Computed values

| Compound | Space group | System | Theory | Remark | Result |
|---|---|---|---|---|---|
| Ba3SnTeS4 | Cmcm, #63 | F atom occupying a S lattice site (F_S), site 8f at 0 0.11 0.55 | HSE06 | - | transition level ε(1+/1-) measured from the VBM 1.21 eV; transition level ε(1+/1-) measured down from the CBM 1.55 eV |
| GaAl3N4 | Cm, #8 | N on the Ga site (N_Ga) | r2SCAN with HSE06 band edges | - | transition level ε(1-/2-) measured from the VBM 3.59 eV; transition level ε(1-/2-) measured down from the CBM 1.30 eV; transition level ε(2-/3-) measured from the VBM 4.00 eV; transition level ε(2-/3-) measured down from the CBM 0.89 eV |
| YCuS2 | Pnma, #62 | F atom occupying a S lattice site (F_S), site 4c at 0.3 0.25 0.26 | r2SCAN with HSE06 band edges | further charges may be stable | transition level ε(1+/1-) measured from the VBM 2.35 eV; transition level ε(1+/1-) measured down from the CBM 0.32 eV |
| RbNa2TmF6 | R3, #146 | O atom occupying a F lattice site (O_F), site 9b at 0.01 0.34 0.13 | r2SCAN with HSE06 band edges | 4f levels left out | transition level ε(2+/1+) measured from the VBM 0.95 eV; transition level ε(2+/1+) measured down from the CBM 7.57 eV; transition level ε(1+/0) measured from the VBM 1.71 eV; transition level ε(1+/0) measured down from the CBM 6.81 eV; transition level ε(0/1-) measured from the VBM 4.76 eV; transition level ε(0/1-) measured down from the CBM 3.76 eV |
| wurtzite-stannite Cu2ZnGeS4 | - | Al atom occupying a Zn lattice site (Al_Zn) | HSE06 | further charges may be stable | transition level ε(1+/1-) measured from the VBM 1.61 eV; transition level ε(1+/1-) measured down from the CBM 0.16 eV |
| BaZn(BO3)F | P-6 | Li on Zn's site | r2SCAN with HSE06 band edges | further charges may be stable | transition level ε(0/1-) measured from the VBM 1.61 eV; transition level ε(0/1-) measured down from the CBM 3.87 eV |
| monoclinic HfO2 | P21/c | C on O's site next to interstitial Li | r²SCAN | C_O–Li_i(+5) may not be converged | transition level ε(5+/1+) measured from the VBM 1.83 eV |
| Cu2Ga2TeS3 | C2, #5 | Mg atom occupying a Cu lattice site (Mg_Cu) | HSE06 | further charges may be stable | transition level ε(1+/1-) measured from the VBM 1.66 eV; transition level ε(1+/1-) measured down from the CBM 0.11 eV |